Bi4Sb2S3 in P-3m1 (+1.5% biaxial strain in the (0001) plane) was studied in PET-OMat-S+D3(BJ) (machine-learned potential), where its strain energy equals 2.482 meV/atom and its direction-averaged in-plane stress σ$_{ip}$ (positive for tension) equals 1.020 GPa.

Within MACE-MPA-0 (machine-learned potential), LuSc$_3$O$_6$ in R3, #146 is found to have a ΔE$_f$ of -3.7 eV per atom.

Within r²SCAN, tetragonal K2NaOBr in #123 (remark: doubtful) is found to have a harmonic mean of the directional hole effective masses of 1.488 m_0.

Li$_2$BaCaSb$_2$ in P$\bar{3}$m1, #164 was studied in PET-OMAD-S+D3(BJ) (machine-learned potential), where its ΔE$_f$ equals -1.0 eV per atom.

HfV$_2$Al$_4$ in I4/mmm, #139 (on the lattice of HfV2Ga4) was studied in r²SCAN, where its wavenumber of the lowest-lying optical phonon at the Brillouin zone centre (negative if imaginary) equals 121.1 cm-1.

Within r²SCAN, TaNbW$_2$C$_3$ in R3m, #160 is found to have a lattice parameter along the a axis of 3.078 Å, a c of 30.18 Å, a ρ of 13.62 g cm⁻³ and a mean NN distance of 2.157 Å.

HfTiAgCu in P4mm, #99 was studied in optB88-vdW, where its electronic density of states near the Fermi level (within about 0.2 eV) equals 0.591 states/eV per atom and its avg. Fermi velocity v$_F$ equals 4.040 10⁵ m/s.

Within PET-OMat-S (machine-learned potential), CuAlSiSe$_4$ in I$\bar{4}$, #82 is found to have an elastic stiffness c44 of 35.53 GPa, a Voigt-Reuss-Hill Poisson ratio ν$_{VRH}$ of 0.228, a longitudinal acoustic velocity (polycrystalline average) of 4.184 km/s, an isotropic aggregate V$_S$ of 2.484 km/s and a Debye temperature Θ$_D$ from the average sound velocity of 286.8 K.

NiAl$_4$ in I4/mmm, #139 was studied in EAM (force field), where its mean atomic volume equals 16 Å³ per atom.

Within HSE06, Cs4TlI4Cl in I4 (-1.6% uniaxial strain along [100]) is found to have a c of 7.786 Å, a ρ of 3.933 g cm⁻³, a mean NN distance of 3.443 Å, a minimum distance from Tl to its nearest neighbors of 3.013 Å, a maximum distance from Tl to its first-shell neighbors of 3.013 Å and a strain averaged over the two transverse directions of 0.400 %.

InSeH in P$\bar{1}$, #2 (on the lattice of AuSeH) was studied in HSE06, where its computed band gap equals 0.0 eV.

CaSn$_4$ in I4/mmm, #139 was studied in PBEsol+D3, where its computed band gap equals 0.0 eV.

GaInNAs in Pmn2$_1$, #31 (-1% biaxial strain in the (001) plane) was studied in PET-OMat-S (machine-learned potential), where its strain energy equals 1.444 meV/atom and its direction-averaged in-plane stress σ$_{ip}$ (positive for tension) equals -1.196 GPa.

Within r²SCAN, CsGaTe$_2$ in C2/c, #15 (on the lattice of CsGaSe2) is found to have a static ε$_r$ of 9.

Within SOGGA, Ba$_2$MgCdZn$_2$Se$_6$ in C2/m, #12 is found to have a m$_e$* of 0.36 m_0.

Nb$_6$PdGa in Pm$\bar{3}$, #200 was studied in HSE03, where its computed band gap equals 0.0 eV.